Sb2Te3(20-1) surface (C2/m)
functional: r²SCAN+rVV10
surface formation energy: 0.24 J/m^2

CuCr2O4 (I41/amd), gap: HSE06, wavelength: 233, period: 94, width: 28, height: 141
functional: r²SCAN+U with the gap of HSE06, with independent particles
index of refraction of the film at 233 nm: 2.45
optical constant k of the film at 233 nm: 0.40

Cd3Te2Se(010) surface (Cc)
functional: r²SCAN+rVV10
surface formation energy: 0.40 J/m^2

AgSbTeO6 (P-31c)
functional: DFT-r2SCAN
LTC in the direction of easiest heat flow at room temperature from the phonon Boltzmann equation at the r2SCAN level: 5.67 W/mK

ScCrAsO6 (Cc)
functional: r²SCAN+U
shear modulus: 99 GPa
elastic modulus (E): 253 GPa

LaY3Mn4Si4 (P4mm)
functional: r²SCAN+rVV10
highest magnetic moment on any atom: 3.61 Bohr magnetons
magnetization: 0.00 T
abs(P(EF)): 0.00 %
min(E_non-FM) − EFM: -194 meV per magnetic atom

ordered BeSe0.5S0.5 (P-4m2)
functional: DFT-HSE06
lattice contribution to the a-axis thermal conductivity at room temperature (HSE06 + BTE): 92.94 W/mK
HSE06-BTE κl ∥ b at room temperature: 92.94 W/mK
HSE06 lattice thermal conductivity κ_lat in the c direction at room temperature from the phonon Boltzmann equation: 66.74 W/mK
HSE06 BTE mean free path Λ50 at 50% thermal conductivity accumulation at room temperature: 223.3 nm
HSE06-BTE average κ_lat at room temperature with no isotope scattering: 112.93 W/mK
four-phonon scattering fraction for heat-carrying phonons at room temperature (BTE, HSE06): 4.0 %

Co21Ge2B6 (Fm-3m)
functional: DFT-r2SCAN
mass per unit volume: 8.59 g cm⁻³
E_hull (compound itself excluded from the hull): 27 meV per atom
cohesive energy: 5.08 eV/atom
N(EF): 0.78 per eV per atom

In2MoO6 (P42/mnm)
functional: r²SCAN+U
incompressibility: 190 GPa

LaTiSbO6 (P312)
functional: DFT-r2SCAN
LTC in the direction of easiest heat flow at room temperature from the phonon Boltzmann equation at the r2SCAN level: 5.30 W/mK

LiNbO3-type MgTiO3 (R3c)
functional: r²SCAN, static, by perturbation theory
powder d_eff in the static limit: 11.45 pm/V
largest static nonlinear optical coefficient d for parallel polarisations: 22.20 pm/V

Y6FeSb2 (P-62m)
functional: r²SCAN+rVV10
shear modulus: 33 GPa
elastic modulus (E): 84 GPa